DFT results

- tantalum ditelluride (P63mc, hexagonal), gap: HSE06, wavelength: 326, period: 89, width: 27, height: 134: Meep, on r²SCAN wire-grid polarization extinction ratio (PER) at 326 nm 46.1 dB, wire grid polariser transmission at 326 nm 58 %